Computed values

HSE06 hybrid DFT gives interstitial H near the a-Al2O3/a-InGaZn4O7 interface (6.9 Å into the amorphous InGaZn4O7 from interface 2, bonded to 1 O at charge +1, bonded to 1 In + 1 Zn at charge -1) (remark: one site in one model; shallow levels aren't counted; includes a wider rearrangement of the stack) a stable charge across the gap of amorphous InGaZn4O7 of 1 e.

ωB97M(2)//PBE0-D3(BJ) gives the gas-phase reaction Pd(acac)2 + HF → PdF(acac) + Hacac (acac: acetylacetonato) (remark: not checked against measurements) a reaction enthalpy at 298 K of 168.5 kJ/mol.

r2SCAN+rVV10 predicts that the reaction HfCp(NMe2)3 → C11H22HfN3* + H* (by C-H scission; HfCp(NMe2)3 = (cyclopentadienyl)tris(dimethylamido)hafnium) at a full inhibitor layer of diethyl sulfide (bound by Et2S → C4H9S* + ½ H2; 2.7 per nm²) on clean Cu(111) (1.48 nm² cell) (remark: not checked against measurements; a product has no bond to the surface, and might desorb) has a reaction energy (from the separated reactants to the adsorbed products) of 0.62 eV.

r2SCAN-D4//ωB97X-D3(BJ) gives gas-phase dissociative attachment (e + Bi(SiH3)2 → SiH3⁻ + Bi(SiH3)) (remark: not checked against measurements) a thermochemical threshold energy at 0 K of 0.59 eV.

optB88-vdW//rev-vdW-DF2 predicts that the elementary step Ti(CH3)Cl3(ads) + H(ads) → Ti(CH3)Cl2(ads) + HCl(ads) on C54-TiSi2(111) with Si termination (remark: this method puts whole depositions too far uphill; a pose that displaces a surface atom is lower) has a reaction energy (each species adsorbed separately) of 1.40 eV.

r2SCAN+rVV10 gives the reaction [C5H14NSi]* + Hf(NEtMe)4 → NEtMe* + [C5H14NSi]Hf(NEtMe)3* (Hf(NEtMe)4 = tetrakis(ethylmethylamido)hafnium) at a full inhibitor layer of (dimethylamino)trimethylsilane (bound by SiMe3(NMe2) → SiC5H14N* + ½ H2; 1.9 per nm²) on clean Ru(0001) (1.57 nm² cell) (remark: not checked against measurements; from a constrained structure, not a true saddle) a transition-state energy (relative to the separated reactants) of 2.07 eV and an activation barrier (from the adsorbed state) of 2.78 eV.

r2SCAN on HSE06 geometries predicts that Al at the Si position (Al(Si)) in low quartz (silica) (charge 0, spin 1/2, about C1 symmetry, nucleus: O with 1 Si at 1.59 Å and 1 Al at 1.69 Å, 2.76 Å from the atom with the most spin) (remark: HSE06, which gave the structure, may spread the hole too far) has a quadrupole coupling eQVzz/h of ¹⁷O of -2.95 MHz and a net spin on the atom (in its Voronoi cell) of 0.084 electrons.

B3LYP-D4/C-PCM with no outer waters predicts that [Ti(OH)2(H2O)4]⁺(aq) (octahedral, doublet) has a highest harmonic wavenumber of 3841 cm-1.

ωB97M-V/SMD//B3LYP-D4 gives the fifth transition state in the aqueous cleavage of the Si-O bond of Si(OH)F2-OSiH3 (a cluster model of SiO2) by H2F3⁻ (3 further explicit waters, etchant at 1 mol/L, associative path; at this point: Si-O breaks and H transfer) a Si-O Wiberg bond order (bond to the leaving group) of 0.07, an intrinsic atomic orbital charge on the central Si of 2.03 e and an intrinsic atomic orbital charge on the leaving O of -0.88 e.

r2SCAN meta-GGA gives an O vacancy (charge +2) in amorphous Ga-Zn oxide (Ga:Zn = 1:1) (remark: not checked against measurements; a learned potential made the glass; without the cell's charged background, about 0.2 eV higher per unit of positive charge; with the core hole its sign may differ; some sites include a lasting rearrangement of the glass) an initial-state O 1s binding-energy shift (averaged over the O within 4 Å of the defect, relative to the same atoms without it, mean over 8 sites) of 0.27 eV, an initial-state O 1s binding-energy shift (averaged over the O within 4 Å of the defect, relative to the same atoms without it, lowest of 8 sites) of 0.09 eV and an initial-state O 1s binding-energy shift (averaged over the O within 4 Å of the defect, relative to the same atoms without it, highest of 8 sites) of 0.57 eV.

HSE06-D3(BJ)//r2SCAN+rVV10 with a ωB97M-V cluster correction gives the reaction H* + H* → H2(g) (recombinative desorption) at two bonded surface atoms (Si-H and Si-H) on H-terminated Si(110) (1.25 nm² cell) (remark: r2SCAN+rVV10 missed its lab check on barriers) an activation barrier of 3.05 eV and a reverse barrier (from the adsorbed products) of 0.81 eV.

HSE06 on r2SCAN+rVV10 geometries gives polar o-ZrO2 with 6.25% of the cations replaced by B and 1.56% of the O sites left vacant as compensation (stress-free, one quasi-random Zr30B2O63 cell, lowest unconstrained path found for polarization reversal in 32 formula units) (remark: not checked against measurements; the saddle is unconfirmed) a switching barrier of 64.2 meV per formula unit.

r2SCAN+rVV10 predicts that a free-standing (001) film of 6 cation layers cut from β (C2/m) Ga2O3 (indexed on a 12.2 × 3.0 × 5.8 Å cell, 2×1 cell, with 1 NH3 taken up on each face per 37 Å² cell) (remark: not checked against measurements) has an effective coordination number in cation layer 1 (counted from the surface, mean of both faces) of 4.9, an effective coordination number in cation layer 2 (counted from the surface, mean of both faces) of 4.9 and an effective coordination number in cation layer 3 (counted from the surface, mean of both faces) of 4.9.

PBE0-D3(BJ) gives the gas-phase reaction Si(nPr)Cl3 + NH3 → Si(nPr)Cl2(NH2) + HCl a reaction enthalpy at 298 K of 29.9 kJ/mol and a reaction entropy at 298 K and 1 bar of 5 J/(mol K).

r2SCAN-D4//ωB97X-D3(BJ) predicts that the gas-phase dissociation GaH2(NMe2) → GaH2 + NMe2 (remark: not checked against measurements) has a bond dissociation energy at 0 K of 3.22 eV.

rev-vdW-DF2 on r2SCAN+rVV10 geometries predicts that one Sr atom on free-standing monolayer 1H-WS2 with one W vacancy (remark: the same calculation in r2SCAN+rVV10 missed its lab check) has a binding energy (at its deepest site, against the free atom, positive if bound) of 4.32 eV, an energy relative to the free atom (at the transition state for passing through) of -3.06 eV, an energy relative to an adatom on the pristine sheet (at its deepest site) of -3.47 eV and an energy relative to an adatom on the pristine sheet (at the transition state for passing through) of -2.21 eV.

ωB97X-D3(BJ) predicts that gaseous MoCpH⁺ (quartet, cation of: (cyclopentadienyl)hydridomolybdenum) has a shortest Mo-C distance (center to ligand) of 2.240 Å, a longest Mo-C distance (center to ligand) of 2.364 Å, a Mo-H distance (center to ligand) of 1.721 Å and a Cp-Mo-H angle of 123 degrees.

ωB97X-D3(BJ) gives gaseous SiFBr2I (name: dibromofluoroiodosilane) a Hirshfeld charge on the Si atom of 0.32 e, a Hirshfeld charge on the F atom of -0.18 e, a Hirshfeld charge on each Br atom of -0.06 e and a Hirshfeld charge on the I atom of -0.02 e.

r2SCAN+rVV10 gives (tert-butyl)phosphine adsorbed on amorphous Al2O3 film surface with an areal OH density of 7.2/nm² (1.11 nm² cell) (remark: not checked against measurements; one patch of a glass that a learned potential made; the slab has a lower form) a molecular adsorption energy (negative if bound) of -0.94 eV.

rev-vdW-DF2 predicts that SiH2CH3* on Si-terminated t-WSi2(112) (remark: some starts fell apart, so it may be short-lived) has a shortest bond from adsorbate Si to surface Si of 2.35 Å, a C-H bond length within the adsorbate of 1.10 Å, a C-Si bond length within the adsorbate of 1.88 Å and a Si-H bond length within the adsorbate of 1.50 Å.

r2SCAN meta-GGA predicts that the Σ57 (445)[1-10] symmetric tilt grain boundary in CsCl-type IrAl (remark: not checked against measurements) has a grain boundary energy of 1.676 J/m² and an excess volume per area of 0.50 Å.

r2SCAN+rVV10 predicts that Si2Cl6/β-Si3N4(0001) with 6.0 OH and 6.0 NH per nm² (coverage 0.67 per nm², intact) (remark: partly dissociated, with a bond stretched by over 18%; the surface is metastable, as it has a lower form; a bond of the surface opens) has a deformation energy of the surface of 2.06 eV, a deformation energy of the adsorbate of 3.21 eV, an interaction energy of the deformed adsorbate and surface of -6.19 eV and a nonlocal dispersion term of the adsorption energy of -0.58 eV.

PBEsol ΔSCF on r2SCAN+rVV10 geometries gives a surface Ni atom (bonded to 4 Si, and to C of the adsorbate; 0.1 Å above the adsorbate-free surface's top heavy atom) beside reacted hexafluorobutadiene (split into C4F5 (on Ni and Si) and F (on Si)) on bare NiSi(010), in the setting Pnma, whose b is the shortest axis (coverage 0.89 per nm²) (remark: its lab check passed, but had no case like this; the thin slab distorts; the surface is metastable, as it has a lower form; other products may be lower) a core-level Ni 2p3/2 binding-energy shift (relative to the substrate's own line) of -0.46 eV.

HSE06 hybrid DFT gives interstitial Al in B-Nb2O5 (C2/c) (remark: a lower state may be missing; the host's gap is unsure; this method missed its lab check) a transition level above valence band (+3/+2) of 3.62 eV and a transition level below conduction band (+3/+2) of 0.55 eV.

r2SCAN ΔSCF on r2SCAN+rVV10 geometries predicts that an F atom (bonded to 3 Mo of the surface) of the adsorbed product of the step WF6 → WF5* + F* on Mo(110), with half a layer of O in threefold hollows (2×1) (coverage 0.89 per nm²) (remark: not checked against measurements; the product may have lower forms) has a core-level F 1s binding-energy shift (relative to F bonded to W in gaseous WF6, after adding the adsorbate-free surface's work function) of -3.95 eV, an initial-state part of the F 1s shift (relative to F bonded to W in gaseous WF6, after adding the adsorbate-free surface's work function) of -0.79 eV and a final-state (screening) part of the F 1s shift (relative to F bonded to W in gaseous WF6, after adding the adsorbate-free surface's work function) of -3.16 eV.

r2SCAN+rVV10 predicts that a surface Ir atom (bonded to 9 Ir, and to Cl of the adsorbate; 0.1 Å above the adsorbate-free surface's top heavy atom; one of 2 alike) beside intact adsorbed MoOCl4 on clean Ir(111) (coverage 0.98 per nm²) (remark: partly dissociated, with a bond stretched by over 18%; at best metastable, as a reacted form is lower) has a shortest bond length Ir-Ir of 2.68 Å, a longest bond length Ir-Ir of 2.79 Å and a bond length Ir-Cl (to the adsorbate) of 2.38 Å.

r2SCAN meta-GGA predicts that orthorhombic TaPtTe5 (#63) (r2SCAN structure, axes a < b < c) (remark: without dispersion, so weakly bound layers or chains may lie too far apart) has a product ρλ of resistivity and mean free path (constant mean free path, along a) of 23.6 ×10⁻¹⁶ Ω m², a product ρλ of resistivity and mean free path (constant mean free path, along b) of 505 ×10⁻¹⁶ Ω m², a product ρλ of resistivity and mean free path (constant mean free path, along c) of 34.9 ×10⁻¹⁶ Ω m² and a product ρλ of resistivity and mean free path (constant mean free path, from the conductivity's mean over directions) of 41.2 ×10⁻¹⁶ Ω m².

HSE06 on r2SCAN geometries gives an O atom (bonded to 1 In, 2 Ga and 1 Zn; 3.95 Å from the defect) at an O vacancy (charge 0; the missing O was bonded to 2 Ga and 2 Zn; nearest metals Ga at 1.5 Å, Zn at 1.8 Å, Zn at 1.9 Å, Ga at 2.4 Å and Zn at 3.5 Å) in InGaZnO4 (amorphous, quench rate = 3 K/ps) (remark: such values missed their lab check; a learned potential made the glass) a quadrupole coupling C_Q of ¹⁷O of -3.43 MHz.

HSE06 on r2SCAN+rVV10 geometries gives P42/nmc tetragonal ZrO2, Y on 12.5% of cation sites, compensating O vacancies on 3.12% of O sites (clamped to the polar phase's (001) plane at +2% biaxial strain, in its own lowest orientation, one quasi-random Zr28Y4O62 cell) (remark: not checked against measurements; the tetragonal cell is distorted, and is tetragonal only on average) a calculated band gap (counting any defect levels) of 5.36 eV.

a collision-limit estimate on PBE0-D3(BJ) gives the gas-phase reaction Ni(iPrCp)2 → Ni(iPrCp) + iPrCp (remark: not checked against measurements) a log10 of an upper bound on the high-pressure rate constant in s⁻¹ (200 °C) of -17.3, a log10 of an upper bound on the high-pressure rate constant in s⁻¹ (300 °C) of -10.6 and a log10 of an upper bound on the high-pressure rate constant in s⁻¹ (400 °C) of -5.9.

ωB97X-D3(BJ) predicts that gaseous HfCpMe3⁺ (doublet, cation of: (cyclopentadienyl)trimethylhafnium) has a shortest Hf-C distance (center to ligand) of 2.179 Å, a longest Hf-C distance (center to ligand) of 2.521 Å, a C-Hf-C angle of 103 degrees, a smallest C-Hf-Cp angle of 114 degrees and a largest C-Hf-Cp angle of 119 degrees.

r2SCAN+rVV10 predicts that the reaction O-H* + Ru(tmm)(CO)3 → O-Ru(CO)3(tmm·H)* (Ru(tmm)(CO)3 = tricarbonyl(trimethylenemethane)ruthenium) at a full inhibitor layer of butylphosphonic acid (bound by BuPO3H2 + OH* → PC4H10O3* + H2O; 1.4 per nm²) on amorphous WO3, OH coverage 4.1 nm⁻² (native WOx model) (1.46 nm² cell) (remark: one patch of a glass that a learned potential made) has a Bader charge of the reacting O atom at the transition state of -0.97 e, a Bader charge of the reacting H atom at the transition state of 0.34 e, a Bader charge of the reacting Ru atom at the transition state of 0.95 e and a Bader charge of the reacting C atom at the transition state of -0.25 e.